Calculated properties

DFT-r2SCAN predicts that Mg4NiPt3 in I4/mmm, No. 139 has a Ni NQCC (absolute value) of 2.27 MHz and a highest nuclear quadrupole resonance frequency of nickel of 1.13 MHz.
DFT-r2SCAN predicts that YFe4Ga in F-43m, No. 216 has an Y 4d orbital occupancy per atom of 2.5, an yttrium 4d band centre (filled states only, Fermi level at zero) of -2.48 eV, a Fe 3d orbital occupancy per atom of 6.7, an iron 3d band centre (filled states only, Fermi level at zero) of -2.48 eV, a Ga 4s orbital occupancy per atom of 1.3 and a gallium 4s band centre (filled states only, Fermi level at zero) of -6.78 eV.
DFT-r2SCAN gives Ir2GaAl3 in Pmc2_1, No. 26 an Im ε_inter at ħω = 3 eV of 15 and an Im ε_inter at ħω = 5 eV of 13.
DFT-r2SCAN gives Sr3ZnGe2 in Pnma, No. 62 an average Bader charge of Sr of 1.32 e, an average Bader charge of Zn of -0.31 e and an average Bader charge of Ge of -1.82 e.
DFT-r2SCAN gives Ba15SrCa4 in P4/mmm, No. 123 an average Bader charge of Ba of 0.29 e, an average Bader charge of Sr of -0.53 e and an average Bader charge of Ca of -0.96 e.
DFT-r2SCAN predicts that CrNiRh2 in P4/mmm, No. 123 has a perceptual lightness L* of 86, a CIELAB a* of 0.00, a b* of -3 and a C* (CIELAB color) of 3.
DFT-r2SCAN predicts that TiTa6Mo2 in C2/m has a second-order elastic constant C11 of 309 GPa, a second-order elastic constant C12 of 145 GPa, a second-order elastic constant C13 of 145 GPa, a second-order elastic constant C22 of 316 GPa, a second-order elastic constant C23 of 148 GPa and a second-order elastic constant C33 of 296 GPa.
r2SCAN+rVV10 gives Eu4OI6 in P6_3mc, No. 186 an average atomic basin volume of europium from Bader analysis of 21.3 Å^3, an average atomic basin volume of oxygen from Bader analysis of 15.9 Å^3 and an average atomic basin volume of iodine from Bader analysis of 44.3 Å^3.
DFT-r2SCAN gives V3Ni6Ga in P2_1/m, No. 11 a Ga 4p orbital occupancy per atom of 2.6 and a gallium 4p band centre (filled states only, Fermi level at zero) of -4.41 eV.
DFT-HSE06 gives Ca11Re4O24 in I4_1, No. 80 a largest unsigned sphere-projected magnetic moment among rhenium sites of 0.40 μB.
DFT-r2SCAN predicts that Nb4WMn5 in P4/mmm, No. 123 has a second-order elastic constant C11 of 463 GPa, a second-order elastic constant C12 of 138 GPa, a second-order elastic constant C13 of 140 GPa, a second-order elastic constant C33 of 455 GPa, a second-order elastic constant C44 of 85.2 GPa and a second-order elastic constant C66 of 85.5 GPa.
DFT-r2SCAN predicts that K2SrBe2F8 in R-3m, No. 166 has a me* in the ab plane of 0.53 m0 and an electron effective mass me* along the c direction of 0.68 m0.
DFT-r2SCAN predicts that NdPdP in P6_3/mmc, No. 194 has a perceptual lightness L* of 73, a CIELAB a* of -1, a b* of 13 and a C* (CIELAB color) of 13.
DFT-r2SCAN predicts that Ca3AlN3 in P21/c has an electron effective mass at 13° from the c axis of 0.40 m0, an electron effective mass along [010] of 0.43 m0 and a conduction-band effective mass 13° off the bc-plane normal of 0.53 m0.
r2SCAN+U predicts that YCrUO6 in P-31c, No. 163 has a U 5f orbital occupancy per atom of 2.4, an occupied U 5f band centre relative to the VBM of -2.51 eV, an O 2p orbital occupancy per atom of 4.7 and an occupied O 2p band centre relative to the VBM of -2.96 eV.
DFT-r2SCAN gives Y2PdAl6Si4 in R-3m (remark: metallic, and in good metals electrons carry most of the heat) a ratio of bulk modulus to shear modulus of 1.73, a longitudinal acoustic velocity of 6.59 km/s, a vt of 3.76 km/s, an average acoustic velocity of 4.18 km/s, a Debye temperature of 463 K and a κph,min of 1.1 W m⁻¹ K⁻¹.
r2SCAN shifted to the HSE06 gap + SOC predicts that Li3Mg5PbSb3 in R3m, No. 160 has a calculated absorption onset relative to the band gap of 0.90 eV, a threshold energy for direct absorption of 10 per micrometer of 2.03 eV, an α_dir(589 nm) of 13 per μm and an ideal solar cell efficiency for a 0.5 μm thick absorber with direct absorption only of 1.6 %.
DFT-r2SCAN gives Sr2Ag5Sn3 in Ibam a resistivity × MFP, worst axis of 37.1 ×10⁻¹⁶ Ω m².
r2SCAN+rVV10 shifted to the HSE06 gap gives C10H12ClCuNO4 in P-1, No. 2 a threshold energy for direct absorption of 1 per micrometer of 4.48 eV, a calculated absorption onset relative to the band gap of 0.33 eV, a threshold energy for direct absorption of 10 per micrometer of 4.53 eV, an α_dir(589 nm) of 0.00 per μm and an ideal solar cell efficiency for a 0.5 μm thick absorber with direct absorption only of 0.0 %.
DFT-r2SCAN gives Li3ClF2 in Immm, No. 71 a cell volume per atom of 11.2 Å³ per atom.
DFT-r2SCAN gives Sr2ScHfO6 in C2/m a relative change in magnetic moment per unit volumetric strain, (dM/M)/(dV/V) of 0.38 and a K of 140 GPa.
r2SCAN+rVV10 gives TlAlCl4 in Pnma a conduction-band density-of-states effective mass of 2.6 m0, an effective density of states in the conduction band at 300 K of 1.1e+20 cm⁻³, an energy separation between the two lowest conduction bands of 0.00 eV, an effective hole mass of 2.5 m0, a density of states effective mass of holes of 4.4 m0 and a NV (300 K) of 2.3e+20 cm⁻³.
r2SCAN shifted to the HSE06 gap gives laurionite-type Pb(OH)I a threshold energy for direct absorption of 1 per micrometer of 3.85 eV, a calculated absorption onset relative to the band gap of 0.16 eV, a threshold energy for direct absorption of 10 per micrometer of 4.01 eV, an α_dir(589 nm) of 0.00 per μm and an ideal solar cell efficiency for a 0.5 μm thick absorber with direct absorption only of 0.2 %.
DFT-r2SCAN predicts that Ho3CuSnS7 in P6_3, No. 173 has a cell volume per atom of 21.1 Å³ per atom.